First-principles data

a learned potential, on slabs that it relaxed and DFT didn't run on Na2Eu2Ir [P-3m1], face: (0 0 1) finished: area-weighted surface energy of the Wulff shape (MLIP-relaxed slabs, no DFT relaxation) = 0.31 J m⁻², surface area share of the dominant form in the equilibrium morphology (slabs relaxed by ML potential, not DFT) = 45 %, flatness of the Wulff polyhedron based on surface slabs relaxed only with a machine-learned force field = 2.2, elongation of the Wulff construction from slabs optimized with a machine learning interatomic potential but not with DFT = 1, sphericity Ψ of the Wulff construction from slabs optimized with a machine-learned interatomic potential and not with DFT = 0.83, A({001})/A_total in the Wulff construction (slabs relaxed by MLIP only, not DFT) = 45 %